Calculated properties

| Crystal | Space group | Functional | Result |
|---|---|---|---|
| LaRh2GaP | P4/nmm | DFT-r2SCAN | second-order elastic constant C11 188 GPa; second-order elastic constant C12 125 GPa; second-order elastic constant C13 124 GPa; second-order elastic constant C33 209 GPa; second-order elastic constant C44 68.0 GPa; second-order elastic constant C66 46.5 GPa |
| LaAg(SeO4)2 | P-1 | DFT-r2SCAN | second-order elastic constant C11 118 GPa; second-order elastic constant C12 48.4 GPa; second-order elastic constant C13 31.7 GPa; second-order elastic constant C22 107 GPa; second-order elastic constant C23 43.1 GPa; second-order elastic constant C33 92.5 GPa |
| CaY2GaN | P4/mmm | DFT-r2SCAN | second-order elastic constant C11 184 GPa; second-order elastic constant C12 47.6 GPa; second-order elastic constant C13 30.8 GPa; second-order elastic constant C33 162 GPa; second-order elastic constant C44 62.7 GPa; second-order elastic constant C66 77.0 GPa |
| CaIr4Zn8 | I4/mmm | DFT-r2SCAN | second-order elastic constant C11 244 GPa; second-order elastic constant C12 39.6 GPa; second-order elastic constant C13 92.3 GPa; second-order elastic constant C33 286 GPa; second-order elastic constant C44 68.6 GPa; second-order elastic constant C66 25.1 GPa |
| KAs | P212121 | r2SCAN+rVV10 | second-order elastic constant C11 42.2 GPa; second-order elastic constant C12 12.3 GPa; second-order elastic constant C13 13.5 GPa; second-order elastic constant C22 31.7 GPa; second-order elastic constant C23 11.2 GPa; second-order elastic constant C33 35.6 GPa |
| CuCrO2 | C2/m | r2SCAN+U | second-order elastic constant C11 230 GPa; second-order elastic constant C12 77.5 GPa; second-order elastic constant C13 139 GPa; second-order elastic constant C22 265 GPa; second-order elastic constant C23 130 GPa; second-order elastic constant C33 495 GPa |
| ScPd5Pt6 | Immm | DFT-r2SCAN | second-order elastic constant C11 275 GPa; second-order elastic constant C12 179 GPa; second-order elastic constant C13 201 GPa; second-order elastic constant C22 282 GPa; second-order elastic constant C23 173 GPa; second-order elastic constant C33 278 GPa |
| MgTaF6 | P-1 | DFT-r2SCAN | second-order elastic constant C11 39.1 GPa; second-order elastic constant C12 -21.8 GPa; second-order elastic constant C13 12.2 GPa; second-order elastic constant C22 57.0 GPa; second-order elastic constant C23 19.9 GPa; second-order elastic constant C33 80.4 GPa |
| Ca2YBiO6 | R3 | DFT-r2SCAN | second-order elastic constant C15 -5.9 GPa |
| TaNi2Pt6 | C2/m | DFT-r2SCAN | second-order elastic constant C44 121 GPa; second-order elastic constant C55 81.4 GPa; second-order elastic constant C66 124 GPa; second-order elastic constant C15 19.1 GPa; second-order elastic constant C25 -7.3 GPa; second-order elastic constant C35 -28.7 GPa |
| C18H16N14O2Zn | P-1 | r2SCAN+rVV10 | second-order elastic constant C44 30.3 GPa; second-order elastic constant C55 9.0 GPa; second-order elastic constant C66 8.5 GPa; second-order elastic constant C14 4.3 GPa; second-order elastic constant C15 0.8 GPa; second-order elastic constant C16 -1.3 GPa |
| BaBi2F12 | P-1 | r2SCAN+rVV10 | second-order elastic constant C24 1.6 GPa; second-order elastic constant C25 -1.5 GPa; second-order elastic constant C26 -3.7 GPa; second-order elastic constant C34 -0.5 GPa; second-order elastic constant C35 -4.9 GPa; second-order elastic constant C36 2.9 GPa |
| Al3O3N | Pnma | DFT-r2SCAN | second-order elastic constant C11 487 GPa; second-order elastic constant C12 63.6 GPa; second-order elastic constant C13 167 GPa; second-order elastic constant C22 463 GPa; second-order elastic constant C23 174 GPa; second-order elastic constant C33 354 GPa |
| TiCu3Zn9 | C2/m | DFT-r2SCAN | second-order elastic constant C44 85.7 GPa; second-order elastic constant C55 53.6 GPa; second-order elastic constant C66 54.5 GPa; second-order elastic constant C15 -3.5 GPa; second-order elastic constant C25 0.3 GPa; second-order elastic constant C35 0.2 GPa |
| SrSn3Sb4 | Pnma | r2SCAN+rVV10 | second-order elastic constant C44 21.7 GPa; second-order elastic constant C55 23.6 GPa; second-order elastic constant C66 28.3 GPa |
| NiCr3(SO4)6 | R3 | r2SCAN+U | second-order elastic constant C15 -1.2 GPa |